First-principles data

Task: estimate the vdW-DF2 result for cubic Cu₃Li (Pm-3m, #221) (remark: doubtful).
Answer: mean Fermi velocity 8.023 10⁵ m/s

Q: What does HSE06 give for rhombohedral RbClF₂ (R-3m, #166)?
A: The computed smallest direct gap is 5.497 eV.